Computed values

We ran HSE06+D3(BJ) on a sheet of NiNb2S4Se2 [C2/m] (2 layers) (remark: doubtful) and found that its work function Φ is 5.54 eV.